Simulation summary

Task: estimate the SevenNet-l3i5 (machine-learned potential) result for LaSn (space group Cmcm, #63).
Answer: V/N 32.5 Å³/atom